Within PBEsol on r²SCAN geometries, Ta_Ni in a-Ni55W45 (averaged over sites) (remark: not checked against measurements; a learned potential made the glass) is found to have a substitutional formation energy referenced to bulk Ta and bulk Ni of 0.40 eV.
The etch step *In + *OH + HBr(g) → *In-Br + H2O(g) (HBr turning OH into H2O) on bixbyite In2O3(111) hydroxylated with 3.4 bridging OH nm⁻² (in-plane cell area of 1.78 nm²) was studied in r²SCAN+rVV10, where its ZPE(separated products) − ZPE(separated reactants) equals 0.09 eV.
A surface Pt atom (bonded to 9 Pt, and to C of the adsorbate; 0.2 Å above the adsorbate-free surface's top heavy atom; one of 3 alike) beside the adsorbed product of the step CCTBA → CO* + C11H10Co2O5* (CCTBA dissociates at its Co-C bond) on uncovered (111) face of platinum (0.94 nm⁻² coverage) was studied in PBEsol ΔSCF on r²SCAN+rVV10 geometries (remark: its lab check passed, but had no case like this; the program warned about the relaxation's electronic state; the product may have lower forms), where its Pt 4f7/2 core-level binding energy (CLBE, Fermi-level reference, aligned to one measured peak) equals 71.65 eV and its XPS chemical shift of Pt 4f7/2 from the substrate component equals 0.59 eV.
Within PBEsol on HSE06 geometries, Cl on Si's site in diamond cubic Si (Fd-3m) (charge 0, spin 1/2, about C1 symmetry, nucleus: Si with 3 Si at 2.30 to 2.31 Å, 4.35 Å from the atom with the most spin) (remark: may be spin-contaminated; rough, as it's sensitive to the k-mesh; the isotropic part lacks core polarization) is found to have an A_iso(²⁹Si) of -50.9 MHz and a ²⁹Si anisotropic hyperfine parameter b (with A∥ = a + 2b) of -11.5 MHz.
an O vacancy near the interface of Hf0.5Zr0.5O2/SiO2 on Si(001) (2.6 Å into the amorphous SiO2 from interface 4, the lower (001) face of Si against SiO2, at a site bonded to 2 Si) was studied in HSE06 (remark: one site in one model; one charge is only metastable; includes a wider rearrangement of the stack; not converged with the cell's size; this method missed its lab check; includes rebonding), where its ΔQ = (Σ m_i ΔR_i²)^½ between charge states +1 and 0 equals 17.1 amu^½ Å.
Within r²SCAN+rVV10, an NbOI2-type monolayer of HfOCl2 (lowest form kept from a search in a 1×1 cell, on the polar form's lattice, space group Pmma) (remark: not checked against measurements; it has no polar well; only roughly relaxed, and may have returned to the polar or another known form) is found to have an energy difference ΔE (this structure minus the polar one) of -26.00 meV per 8-atom cell, an unsigned electrostatic potential step across it of 0.00 V and a separation of the two outermost atomic planes of 3.47 Å.
An O atom (in C6H15O6Si; bonded to H and O; accepting an H bond from O, donating an H bond to O) of the adsorbed product of the step O-Si(OEt)3* + O3 → O-Si(OEt)2(OCHMe-OOOH)* (earlier: Si(OEt)4 binds at O-H and loses OEt as EtOH) on (101) face of alpha-cristobalite SiO2 carrying 4.9 hydroxyls per square nanometre as single silanols (0.61 nm⁻² coverage) was studied in r²SCAN ΔSCF on r²SCAN+rVV10 geometries (remark: its lab check passed, but had no case like this; the product may have lower forms; less sure, as electrons probably drifted into a level that the hole pulls down), where its O 1s BE (vs. E_vac of the adsorbate-free surface, one-point calibration to experiment) equals 540.16 eV, its XPS chemical shift of O 1s from the substrate component equals 2.19 eV and its final-state relaxation term in BE(O 1s) − BE(substrate O 1s) equals -0.05 eV.
Within LAK on r²SCAN geometries, a Ga atom (bonded to 4 O; 3.86 Å from the defect) at an O vacancy with one H 3.0 Å away (charge -1; as H on metal; the missing O was bonded to 3 Ga; the metals nearest to the vacant site are Ga at 1.5 Å, Ga at 1.8 Å, Ga at 2.3 Å, Ga at 3.2 Å and Ga at 3.5 Å) in amorphous Ga2O3 (remark: such values missed their lab check; a learned potential made the glass; metals trap two of the electrons) is found to have a ⁷¹Ga quadrupolar coupling constant C_Q of 26.2 MHz.
Tc on Si's site in β-Si3N4 (P63/m) (net spin 1 μB at charge -2 and 0 μB at charge -3, in a metastable form at charge -3) was studied in HSE06 (remark: one charge is never the lowest (negative U); a lower electronic state was found; such barriers missed their lab check, and real ones can be far lower), where its E_b,n (classical, CC diagram, q = -2 before capture) equals 0.20 eV and its Marcus electron-capture barrier, q = -2 equals 0.18 eV.
Within r²SCAN+rVV10, (V_O + S) near the interface of monolayer MoS2 with an overlying amorphous SiO2 film (1.8 angstroms inside the SiO2 (amorphous) from interface 1) (remark: one site in one model; not checked against measurements) is found to have a passivation reaction energy (negative if exothermic) exchanging atoms with orthorhombic S8 (Fermi level at mid-gap of monolayer MoS2) of -2.65 eV and a passivation reaction energy (negative if exothermic) from H2S, releasing H2 (Fermi level at mid-gap of monolayer MoS2) of -2.47 eV.
A surface Hf atom (bonded to 5 O, and to I of the adsorbate; 0.8 Å below the adsorbate-free surface's top heavy atom) beside reacted TiI4 (split into I3Ti (on Hf and O) and I (on Hf)) on bare monoclinic HfO2(-111) (coverage 0.76 per nm²) was studied in HSE06 ΔSCF on r²SCAN+rVV10 geometries (remark: its lab check passed, but had no case like this; other products may be lower; less sure for a transition metal in a compound), where its XPS chemical shift of Hf 4f7/2 from the substrate component equals -0.14 eV.
Within r2SCAN, Ca on Y's site next to interstitial H in cubic Y2O3 (Ia-3) (charge 0, on the Y site with 6 O at 2.28 Å) (remark: such values missed their lab check) is found to have an oxygen 1s initial-state core-level shift (CLS) in binding energy with respect to the pristine crystal, for the one atom with the lower value among 2 inequivalent types 3.5 Å from the center of the defect of -0.29 eV and an initial-state ΔE_B(O 1s) w.r.t. perfect crystal (one atom at r = 3.5 Å from defect center, higher-valued of 2 site types at this r) of 0.03 eV.